{"compound": "amorphous oxide of In and Ga in the atomic ratio 1:2", "system": "H atom (neighbours Ga at 1.68 Å (which has 4 O), Ga at 1.72 Å (4 O); nearest O at 2.47 and 2.51 Å) at an O vacancy with one H 3.6 Å away (charge -1; as H on metal; the missing O was bonded to 1 In and 2 Ga; the metals nearest to the vacant site are In at 1.5 Å, Ga at 1.7 Å, In at 2.5 Å, Ga at 3.0 Å and Ga at 3.3 Å)", "method": "LAK on r²SCAN geometries", "remark": "such values missed their lab check, which had only other elements; a learned potential made the glass; metals trap two of the electrons, and in HSE06 such forms are almost never as stable as charge +1", "²H QCC (C_Q) [MHz]": 0.091, "η (EFG)": 0.19}
{"compound": "monoclinic HfO2", "space_group": "P21/c", "system": "Lu on Hf's site next to Sn on Hf's site, charge +1, spin 1, about C1 symmetry", "method": "DD-PBE0 on HSE06 geometries", "total hafnium spin population [electrons]": -0.06, "total lutetium spin population [electrons]": 0.01, "total oxygen spin population [electrons]": 2.05, "total tin spin population [electrons]": -0.01}
{"compound": "AlN", "system": "Si_Al-S_N pair, charge +1, spin 1/2, about Cs symmetry, nucleus: Al with 4 N at 1.89 to 1.93 Å, 3.28 Å from the atom with the most spin", "method": "HSE06", "remark": "the sign means little, as η is near 1", "²⁷Al nuclear quadrupole coupling constant (NQCC) [MHz]": -1.92, "quadrupole asymmetry parameter": 0.98}
{"compound": "CH2CHNCH2 adsorbed on the (10-11) facet of Ni2Al3 with Al as the terminating layer", "method": "optB88-vdW//rev-vdW-DF2", "remark": "the same calculation in rev-vdW-DF2 missed its lab check", "adsorbate binding energy (negative = attractive) [eV]": -3.30, "formation energy E_f with respect to gaseous CH4, NH3 and H2 [eV]": 1.63}
{"compound": "Si0.5Ge0.5(100)-(2×1), with one H on each dimer atom", "system": "recoil ejection of GeH from the surface, kick along the outward normal to the group GeH as a whole, which has 3 Ge-Si bonds to the surface and whose Ge lies 1.49 Å below the highest atom, 1.22 nm² cell at 0 K", "method": "r²SCAN molecular dynamics", "remark": "not checked against measurements", "recoil ejection threshold [eV]": 9.57, "recoil threshold energy normalised by the frozen-atom removal energy": 1.49}
{"compound": "amorphous phase of In-Ga-Zn-O with 2:1:1 cation stoichiometry", "system": "In atom (bonded to 6 O; 3.66 Å from the defect) at an O vacancy (charge 0; the missing O was bonded to 2 In, 1 Ga and 1 Zn; nearest metals Ga at 2.2 Å, Zn at 2.2 Å, In at 2.3 Å, In at 2.6 Å and In at 3.0 Å)", "method": "LAK on r²SCAN geometries", "remark": "such values missed their lab check, which had only other elements; a learned potential made the glass; includes a lasting rearrangement of the glass", "¹¹⁵In C_Q [MHz]": 195}
{"compound": "SiH2I2(a) → SiHI2(a) + H(a) on Si-terminated CoSi2(111) predosed to a coverage of 6.3 I atoms/nm²", "system": "1.12 nm² of surface per periodic cell", "method": "harmonic transition-state theory on rev-vdW-DF2", "remark": "this method missed its lab check on clean surfaces' barriers; the layer rearranges into a lower form than its reference; the layer has a lower arrangement that the search missed", "log10 kb (s⁻¹ per site, unit coverages) at 300 °C": 5.7}
{"compound": "MgO", "system": "Hg_Mg, charge +1, spin 1/2, about D4h symmetry, nucleus: Mg with 6 O at 2.06 to 2.14 Å, 3.03 Å from the atom with the most spin, mean of 4 alike", "method": "HSE06", "²⁵Mg quadrupolar coupling constant CQ [MHz]": 1.89, "quadrupole asymmetry parameter": 0.67, "site spin magnetisation (Voronoi-cell integration) [electrons]": -0.004, "net p-electron spin within the atom's projector augmented-wave sphere [electrons]": -0.001}
{"compound": "α-cristobalite SiO2(101) surface with 4.9 single silanol groups per nm²", "system": "band of the Si-O stretch of OH bonded to Hf and Si (one mode per cell) at the reacting site after the step Hf-O-H* + Ti(OMe)4 → Hf-O-Ti(OMe)3* + MeOH (earlier: HfCl4 binds at O-H and loses Cl as HCl, then H2O replaces the grafted group's Cl with OH, releasing HCl (three times)), cell covering 1.6 square nanometres", "method": "r²SCAN+rVV10", "remark": "the product may have lower forms", "average length of the stretching bonds [Å]": 1.666, "Cartesian spring constant between the bonded atoms along the internuclear axis [eV/Å²]": 20.4}
{"compound": "Si on Ga's site with added H near the interface of Al2O3 on GaN(0001)", "system": "3.5 Å into the GaN from interface 1, the Ga face, (0001), of GaN against Al2O3", "method": "HSE06", "remark": "one site in one model", "spin-only total magnetic moment of the supercell, charge state 0 [μB]": 0.00}
{"compound": "reaction Co(tmeda)Cl2* + B* → Co(tmeda)Cl* + BCl* on Co(0001)", "system": "tmeda: tetramethylethylenediamine", "method": "rev-vdW-DF2", "remark": "this method puts whole depositions too far uphill; a bond is so stretched that an adsorbate may be little more than its pieces; a pose with a barely broken bond is lower", "ΔE_rxn (species adsorbed separately) [eV]": -0.28}
{"compound": "amorphous phase of In-Ga-Zn-O with 2:1:3 cation stoichiometry", "system": "O atom (neighbours Zn at 1.94 Å (which has 4 O), Zn at 2.00 Å (4 O), In at 2.14 Å (5 O), Zn at 2.18 Å (4 O); 2.32 Å from the defect) at an O vacancy holding two H (charge 0; as two H on metals; the missing O was bonded to 3 In and 1 Zn; nearest metals In at 2.0 Å, Zn at 2.3 Å, In at 2.5 Å, In at 2.5 Å and Zn at 2.6 Å)", "method": "LAK on r²SCAN geometries", "remark": "such values missed their lab check; a learned potential made the glass", "nuclear quadrupole coupling constant C_Q of ¹⁷O [MHz]": 1.97, "η (EFG)": 0.55}
{"compound": "amorphous phase of In-Ga-Zn-O with 1:2:1 cation stoichiometry", "system": "O atom (bonded to 3 Ga; 3.31 Å from the defect) at an O vacancy with one H 2.3 Å away (charge -1; as H on metal; the missing O was bonded to 1 In, 2 Ga and 1 Zn; the metals nearest to the vacant site are Ga at 1.6 Å, In at 1.7 Å, Ga at 2.5 Å, Zn at 2.6 Å and In at 3.7 Å)", "method": "HSE06 on r²SCAN geometries", "remark": "such values missed their lab check; a learned potential made the glass; metals trap two of the electrons, and in HSE06 such forms are almost never as stable as charge +1", "nuclear quadrupole coupling constant C_Q of ¹⁷O [MHz]": 5.57}
{"compound": "amorphous In-Ga-Zn oxide (In:Ga:Zn = 1:3:6)", "system": "Zn atom (bonded to 4 O; 3.94 Å from the defect) at interstitial H (charge +1; as a hydroxyl; nearest metals Zn at 2.4 Å, Zn at 2.4 Å, Zn at 2.6 Å, Ga at 2.8 Å and Zn at 2.8 Å)", "method": "r2SCAN", "remark": "such values missed their lab check; a learned potential made the glass; includes a lasting rearrangement of the glass", "⁶⁷Zn quadrupole coupling constant (C_Q) [MHz]": -19.3, "η (EFG)": 0.88}
{"compound": "thermal ALD of Ir on Ir(111) from Ir(Me-amd)(CO)2, then AlH3(N(CH3)3)", "system": "doses: 10 Pa for 2 s then 100 Pa for 10 s, with 5 s purges, Me-amd: N,N'-dimethylacetamidinate", "method": "a mean-field microkinetic model on RPBE//rev-vdW-DF2 (worse than guessing on published processes)", "remark": "this model missed its lab check; the model has no sink for the precursor's carbon, so any that stays limits growth; the cycles deposit an excess of the co-reactant's metal, with solid IrAl favoured; the co-reactant alone keeps depositing its own metal", "net growth per cycle (GPC) of Ir at 400 °C [atoms/nm²]": 0.015}
{"compound": "reaction Cu(P(CH3)3)(acac)* → Cu(CH3C(O)CHC(CH2)O)(P(CH3)3)* + H* on Al-terminated θ-CuAl2(001) precovered with 2.7 CH3CH(CH2)CH3 per nm²", "system": "1.83 nm² cell, acac: acetylacetonate", "method": "RPBE//rev-vdW-DF2", "remark": "the surface itself rearranges; the layer rearranges into a higher form than its reference, and a lower one may exist; the search may have missed a lower arrangement of the layer", "saddle-point energy with respect to the gaseous reactant [eV]": 1.68, "difference in gas-referenced transition-state energy between the covered and clean surfaces (covered − clean) [eV]": 1.67}